First-principles data

Ge impurity in the Si(001) surface at Te chemical potential Δμ = −0.51 eV by r2SCAN -> surface energy per unit area 0.615 J/m^2, margin to a phase boundary 0.77 eV, seg. energy -0.00522 eV